Calculated properties

CoMnHf2 in P4/mmm, tetragonal (P4/mmm order with 67% unlike pairs) was studied in DFT (PBEsol), where its density of states within about 0.4 eV of the Fermi level equals 0.811 states/eV per atom and its energy relative to the P4/mmm order with 33% unlike pairs equals 23.08 meV/atom.
AlAgS2 in Pm, monoclinic was studied in DFT (PBE) (remark: doubtful: the average over energy may be far from the value at the Fermi level itself, and can even change the other way), where its density of states within about 0.4 eV of the Fermi level equals 0.407 states/eV per atom.
InB5N3P3 in P3m1, trigonal was studied in DFT-LDA, where its density of states within about 0.4 eV of the Fermi level equals 0.250 states/eV per atom.
Within DFT (PBEsol), Al3ZnPt12 in P4/mmm, tetragonal is found to have a density of states within about 0.4 eV of the Fermi level of 0.672 states/eV per atom.
Within r2SCAN meta-GGA, Al2Ta7TiC6 in P3m1, trigonal (-1.5% biaxial strain in the (0001) plane, other dimensions held) is found to have a density of states within about 0.4 eV of the Fermi level of 0.241 states/eV per atom, an energy relative to the unstrained cell of 11.39 meV/atom and a mean in-plane stress, positive in tension of -9.762 GPa.
Within optB88-vdW, Nb3W3C2N4 in Cm (+0.75% biaxial strain in the (001) plane) is found to have a density of states within about 0.4 eV of the Fermi level of 0.178 states/eV per atom.
ordered TiS0.5Se1.5 in P-3m1, trigonal (P-3m1 order with 12% unlike pairs) was studied in vdW-DF-C09, where its density of states within about 0.4 eV of the Fermi level equals 0.301 states/eV per atom and its energy relative to the P3m1 order equals 0.383 meV/atom.
TaVO4 in I-4m2, tetragonal (spins ferromagnetic) was studied in r2SCAN meta-GGA, where its density of states within about 0.4 eV of the Fermi level equals 0.237 states/eV per atom, its spin polarisation near the Fermi level equals 90.25 % and its largest spin moment on one atom equals 1.860 μB.
Within DFT (PBE), Al3Mn6ZrAs3 in P-6m2, hexagonal (+1.5% biaxial strain in the (0001) plane) is found to have a density of states within about 0.4 eV of the Fermi level of 0.549 states/eV per atom, a spin polarisation near the Fermi level of 2.70 % and a largest spin moment on one atom of 2.062 μB.
VWHfC3 in P-3m1, trigonal was studied in DFT (PBE), where its density of states within about 0.4 eV of the Fermi level equals 0.439 states/eV per atom.
Within DFT-LDA, BiYTe2 in P3m1, trigonal (remark: doubtful) is found to have a density of states within about 0.4 eV of the Fermi level of 0.498 states/eV per atom.
Within DFT (PBEsol), AlRu2Mn in I4/mmm, tetragonal (-2% biaxial strain in the (001) plane) is found to have a density of states within about 0.4 eV of the Fermi level of 0.460 states/eV per atom, a largest spin moment on one atom of 2.370 μB, an energy relative to the unstrained cell of 13.88 meV/atom and a mean in-plane stress, positive in tension of -8.626 GPa.
Ni7Al2Ge2 in P-6m2 (-1.5% biaxial strain in the (0001) plane) was studied in DFT (PBEsol), where its density of states within about 0.4 eV of the Fermi level equals 0.494 states/eV per atom, its energy relative to the unstrained cell equals 7.689 meV/atom and its mean in-plane stress, positive in tension equals -7.032 GPa.
Nb2TiWO8 in Pm, monoclinic was studied in DFT (PBEsol), where its density of states within about 0.4 eV of the Fermi level equals 0.472 states/eV per atom.
Ga9Pt2Y3 in Immm, orthorhombic (+1% biaxial strain in the (100) plane) was studied in DFT (PBEsol), where its density of states within about 0.4 eV of the Fermi level equals 0.337 states/eV per atom.
Within SCAN, Fe in I4/mmm, tetragonal (-1% biaxial strain in the (001) plane) is found to have a density of states within about 0.4 eV of the Fermi level of 0.985 states/eV per atom and a largest spin moment on one atom of 2.155 μB. Measurements on unstrained Fe (γ, Fm-3m) find an ordered moment of 0.7 μB (for Fe, neutron diffraction).
In6Sb5N in P31m, trigonal (-3.6% biaxial strain in the (0001) plane, other dimensions held) was studied in DFT (PBEsol), where its density of states within about 0.4 eV of the Fermi level equals 0.121 states/eV per atom, its energy relative to the unstrained cell equals 32.63 meV/atom and its mean in-plane stress, positive in tension equals -5.087 GPa.
Within DFT-LDA, WTaS2Se2 in P3m1, trigonal is found to have a density of states within about 0.4 eV of the Fermi level of 0.354 states/eV per atom.
Within PBE+D3(BJ), TaW3S4Se4 in P3m1 (+2.4% shear strain between [1-100] and [11-20]) is found to have a density of states within about 0.4 eV of the Fermi level of 0.195 states/eV per atom, an energy relative to the unstrained cell of 2.787 meV/atom and a shear stress of 1.988 GPa.
Within DFT (PBEsol), Co3Th in R-3m, rhombohedral is found to have a density of states within about 0.4 eV of the Fermi level of 1.449 states/eV per atom, a spin polarisation near the Fermi level of -13.01 % and a largest spin moment on one atom of 0.555 μB.
Pd7Pt7Li2 in C2, monoclinic was studied in DFT (PBEsol), where its density of states within about 0.4 eV of the Fermi level equals 1.028 states/eV per atom.
Within rSCAN, CuInO in Cmme, orthorhombic is found to have a density of states within about 0.4 eV of the Fermi level of 0.151 states/eV per atom.
Within r2SCAN meta-GGA, ZrHf2TaSi8 in C222 (on the lattice of ZrTi2TaSi8) is found to have a density of states within about 0.4 eV of the Fermi level of 0.222 states/eV per atom.
Al6Co2RhRu3 in Cm, monoclinic (-3.6% biaxial strain in the (001) plane) was studied in DFT (PBEsol) (remark: doubtful), where its density of states within about 0.4 eV of the Fermi level equals 0.445 states/eV per atom.